NH2 adsorbed on GaN(0001), with H on three in four of the top Ga atoms, coverage 0.95 per nm², reacted: NH3 (with H from the surface, on Ga) by ωB97M-V//r²SCAN+rVV10 (remark: not checked against measurements; the slab has an unscreened polarization field; other products may be lower) => E_ads for reactive adsorption from the gas phase (negative if exothermic) -3.23 eV